Ca2AuC6 (space group No. 164) | r²SCAN | bulk modulus 110 GPa
Bi2Zr5O13 (space group No. 2) | r²SCAN | bulk modulus 194 GPa
BeB2 (space group No. 63) | r²SCAN | bulk modulus 176 GPa; vs measured: BeB2 (P6/mmm): bulk modulus 163 GPa (ceramic, contains a small amount of Be2B, sample density 2.25 g/cm3)
Na2NiGa6Al20O41 (space group No. 12) | r²SCAN | bulk modulus 182 GPa
Cs4Cd6S9 (space group No. 1) | r²SCAN | bulk modulus 22 GPa
Ba4AsTe2Br (space group No. 166) | r2SCAN+rVV10 | bulk modulus 26 GPa
Sr2PbO4 (space group Pbam) | GGA-PBEsol | bulk modulus 102 GPa
ScCoGa (space group No. 62) | GGA-PBEsol | bulk modulus 124 GPa
MgNi2H3 (space group No. 139) | r²SCAN | bulk modulus 135 GPa
HfTi2N3 (space group No. 12) | r²SCAN | bulk modulus 271 GPa
Hf2Al4Si2C7 (space group No. 166) | r²SCAN | bulk modulus 200 GPa
BaZnO2 (space group No. 122) | r²SCAN | bulk modulus 91 GPa